Within the filling of voids (r²SCAN), tribarium tungstate (Fm-3m, cubic) (element: Li) is found to have a moles of Li atoms taken up per mole of host formula units of 1.
Ga4O7Pb (Pmn21, orthorhombic) was studied in the filling of voids (a learned potential's choice of filling), where its moles of Li atoms taken up per mole of host formula units equals 1.
tin tungstate (Pnna, orthorhombic) (element: Li) was studied in the filling of voids (r²SCAN), where its moles of Li atoms taken up per mole of host formula units equals 0.5.
Within the filling of voids (a learned potential's choice of filling), CsFeO8S2 (P-3, trigonal) is found to have a moles of Li atoms taken up per mole of host formula units of 1.